We ran r²SCAN+rVV10 on InSiTe in #166 and found that its root-mean-square displacement of In along one axis at 298 K is 0.128 Å, its root-mean-square displacement of Si along one axis at 298 K is 0.109 Å and its root-mean-square displacement of Te along one axis at 298 K is 0.127 Å.

When Sr₃YIrO₆ in #167 is calculated with r2SCAN, the root-mean-square displacement of Sr along one axis at 298 K is 0.075 Å, the root-mean-square displacement of Y along one axis at 298 K is 0.064 Å, the root-mean-square displacement of Ir along one axis at 298 K is 0.055 Å and the root-mean-square displacement of O along one axis at 298 K is 0.082 Å.

When AlGeO₃ in #162 is calculated with r2SCAN, the root-mean-square displacement of Al along one axis at 298 K is 0.062 Å, the root-mean-square displacement of Ge along one axis at 298 K is 0.056 Å and the root-mean-square displacement of O along one axis at 298 K is 0.069 Å.

We ran r2SCAN on MgGeN2 in I-42d and found that its root-mean-square displacement of Mg along one axis at 298 K is 0.070 Å, its root-mean-square displacement of Ge along one axis at 298 K is 0.056 Å and its root-mean-square displacement of N along one axis at 298 K is 0.066 Å.

We ran r2SCAN on LaInO₃ (lanthanum indate) in #185 and found that its root-mean-square displacement of La along one axis at 298 K is 0.072 Å, its root-mean-square displacement of In along one axis at 298 K is 0.070 Å and its root-mean-square displacement of O along one axis at 298 K is 0.084 Å.

We ran r2SCAN on Na₃AlP₂ in #72 and found that its root-mean-square displacement of Na along one axis at 298 K is 0.167 Å, its root-mean-square displacement of Al along one axis at 298 K is 0.100 Å and its root-mean-square displacement of P along one axis at 298 K is 0.107 Å.

When Gd3InO6 in R-3 is calculated with r2SCAN, the root-mean-square displacement of Gd along one axis at 298 K is 0.066 Å, the root-mean-square displacement of In along one axis at 298 K is 0.066 Å and the root-mean-square displacement of O along one axis at 298 K is 0.081 Å.

We ran r2SCAN on CuCrZrS₄ in #8 and found that its root-mean-square displacement of Cu along one axis at 298 K is 0.124 Å, its root-mean-square displacement of Cr along one axis at 298 K is 0.082 Å, its root-mean-square displacement of Zr along one axis at 298 K is 0.098 Å and its root-mean-square displacement of S along one axis at 298 K is 0.088 Å.

When RbLaO2 in R-3m is calculated with r2SCAN, the root-mean-square displacement of Rb along one axis at 298 K is 0.124 Å, the root-mean-square displacement of La along one axis at 298 K is 0.079 Å and the root-mean-square displacement of O along one axis at 298 K is 0.097 Å.

When K3TaS4 in Pnma is calculated with r²SCAN+rVV10, the root-mean-square displacement of K along one axis at 298 K is 0.173 Å, the root-mean-square displacement of Ta along one axis at 298 K is 0.120 Å and the root-mean-square displacement of S along one axis at 298 K is 0.158 Å.

When Ba₂CaCuGa₂F₁₄ in #15 is calculated with r2SCAN, the root-mean-square displacement of Ba along one axis at 298 K is 0.098 Å, the root-mean-square displacement of Ca along one axis at 298 K is 0.089 Å, the root-mean-square displacement of Cu along one axis at 298 K is 0.090 Å, the root-mean-square displacement of Ga along one axis at 298 K is 0.082 Å and the root-mean-square displacement of F along one axis at 298 K is 0.116 Å.

We ran r2SCAN on stannite-type CZTS and found that its root-mean-square displacement of Cu along one axis at 298 K is 0.125 Å, its root-mean-square displacement of Zn along one axis at 298 K is 0.106 Å, its root-mean-square displacement of Sn along one axis at 298 K is 0.091 Å and its root-mean-square displacement of S along one axis at 298 K is 0.095 Å.

When GaSiAsSe in #156 is calculated with r²SCAN+rVV10, the root-mean-square displacement of Ga along one axis at 298 K is 0.107 Å, the root-mean-square displacement of Si along one axis at 298 K is 0.101 Å, the root-mean-square displacement of As along one axis at 298 K is 0.101 Å and the root-mean-square displacement of Se along one axis at 298 K is 0.105 Å.

When MgZn2-type HoRe₂ is calculated with r2SCAN, the root-mean-square displacement of Ho along one axis at 298 K is 0.067 Å and the root-mean-square displacement of Re along one axis at 298 K is 0.064 Å.

We ran r²SCAN+rVV10 on laurionite-type barium hydroxide iodide and found that its root-mean-square displacement of Ba along one axis at 298 K is 0.133 Å, its root-mean-square displacement of O along one axis at 298 K is 0.137 Å, its root-mean-square displacement of H along one axis at 298 K is 0.235 Å and its root-mean-square displacement of I along one axis at 298 K is 0.144 Å.

We ran r2SCAN on FeB₂ (iron diboride) in #62 and found that its root-mean-square displacement of Fe along one axis at 298 K is 0.042 Å and its root-mean-square displacement of B along one axis at 298 K is 0.063 Å.

When GaAsO₄ (gallium arsenate) in #20 is calculated with r2SCAN, the root-mean-square displacement of Ga along one axis at 298 K is 0.103 Å, the root-mean-square displacement of As along one axis at 298 K is 0.098 Å and the root-mean-square displacement of O along one axis at 298 K is 0.129 Å.

We ran r2SCAN on Ag4MnSb2S6 in P21/c and found that its root-mean-square displacement of Ag along one axis at 298 K is 0.178 Å, its root-mean-square displacement of Mn along one axis at 298 K is 0.123 Å, its root-mean-square displacement of Sb along one axis at 298 K is 0.111 Å and its root-mean-square displacement of S along one axis at 298 K is 0.115 Å.

We ran r2SCAN on Mg3Hf2ZrN6 in C2/m and found that its root-mean-square displacement of Mg along one axis at 298 K is 0.073 Å, its root-mean-square displacement of Hf along one axis at 298 K is 0.054 Å, its root-mean-square displacement of Zr along one axis at 298 K is 0.056 Å and its root-mean-square displacement of N along one axis at 298 K is 0.061 Å.

When CaSn₄Te₅ in #71 is calculated with r²SCAN+rVV10, the root-mean-square displacement of Ca along one axis at 298 K is 0.112 Å, the root-mean-square displacement of Sn along one axis at 298 K is 0.135 Å and the root-mean-square displacement of Te along one axis at 298 K is 0.104 Å.

When TiGe₂O₆ in #15 is calculated with r2SCAN, the root-mean-square displacement of Ti along one axis at 298 K is 0.072 Å, the root-mean-square displacement of Ge along one axis at 298 K is 0.079 Å and the root-mean-square displacement of O along one axis at 298 K is 0.107 Å.

When Y2FeC4 in Ibam is calculated with r2SCAN, the root-mean-square displacement of Y along one axis at 298 K is 0.069 Å, the root-mean-square displacement of Fe along one axis at 298 K is 0.067 Å and the root-mean-square displacement of C along one axis at 298 K is 0.075 Å.

When InAs (indium arsenide) is calculated with r²SCAN+rVV10, the root-mean-square displacement of In along one axis at 298 K is 0.110 Å and the root-mean-square displacement of As along one axis at 298 K is 0.101 Å.

When ZrMn₆Ge₆ in #191 is calculated with r2SCAN, the root-mean-square displacement of Zr along one axis at 298 K is 0.067 Å, the root-mean-square displacement of Mn along one axis at 298 K is 0.062 Å and the root-mean-square displacement of Ge along one axis at 298 K is 0.071 Å.